First-principles data

With DFT-PBEsol, we obtain for Ca<sub>3</sub>Ga<sub>2</sub>O<sub>6</sub> in I4/mmm a static dielectric constant of 63.